ScTe in Fm-3m by PBE => N(E) within ~0.2 eV of EF 0.724 states/eV per atom, mean carrier speed at the Fermi energy 5.757 10⁵ m/s